{"compound": "CuSc5Se4", "space_group": "I4/m", "method": "r²SCAN+rVV10", "particle elongation (Gibbs–Wulff construction)": 1.03, "flatness of the minimum-surface-energy crystal shape": 1, "dominant facet family's share of the equilibrium crystal shape (ECS) area [%]": 42, "weighted surface energy of the Wulff shape [J m-2]": 0.88, "formation energy of a 5-nanometer particle [eV atom⁻¹]": -1.361, "ECS sphericity": 0.848}
{"compound": "SrBi2O6", "space_group": "P-31m", "method": "r2SCAN", "particle elongation (Gibbs–Wulff construction)": 1, "flatness of the minimum-surface-energy crystal shape": 1.23, "weighted surface energy of the Wulff shape [J m-2]": 0.78, "formation energy of a 5-nanometer particle [eV atom⁻¹]": -1.388, "ECS sphericity": 0.92}
{"compound": "Rh3Cu2Sb", "space_group": "P-3m1", "method": "r2SCAN", "particle elongation (Gibbs–Wulff construction)": 1, "flatness of the minimum-surface-energy crystal shape": 1.013, "dominant facet family's share of the equilibrium crystal shape (ECS) area [%]": 38, "weighted surface energy of the Wulff shape [J m-2]": 1.76, "formation energy of a 5-nanometer particle [eV atom⁻¹]": -0.015, "ECS sphericity": 0.94}
{"compound": "CoAl6Ge2", "space_group": "P-62m", "method": "r2SCAN", "particle elongation (Gibbs–Wulff construction)": 1.33, "flatness of the minimum-surface-energy crystal shape": 1, "dominant facet family's share of the equilibrium crystal shape (ECS) area [%]": 52, "weighted surface energy of the Wulff shape [J m-2]": 0.87, "formation energy of a 5-nanometer particle [eV atom⁻¹]": 0.003, "ECS sphericity": 0.93}